Simulation summary

## clean Si(001)-2×1, reaction SiH3Cl(g) → SiH2Cl* + H* (dissociative adsorption) at neighbouring atoms of two dimers in one row (bare Si and bare Si), 2.36 nm² cell
rev-vdW-DF2//r2SCAN+rVV10 results
remark: not checked against measurements
reactant adsorption energy (negative if bound): -0.42 eV

## non-crystalline Si₂N₂O with functional groups at areal densities of 1.7 nm⁻² (NH₂), 3.4 nm⁻² (OH) and 3.4 nm⁻² (NH), etch step (*NH)(*O)SiF2 + H2O(g) → (*O)SiF2(OH) + *NH2 (H2O breaking the Si-N back bond; once the site has reacted with 1 HF), at the Si that starts bonded to F at 1.58, F at 1.60, O at 1.62 and N at 1.68 Å, whose 1.68 Å bond breaks, 1.18 nm² cell
RPBE//r2SCAN+rVV10 results
remark: not checked against measurements; one patch of a glass that a learned potential made; one site of one small amorphous model; the surface is metastable, as it has a lower form
E_ads of the reactant (negative if bound): -0.18 eV
reaction energy from separated reactants to product at the most favorable site found: 1.09 eV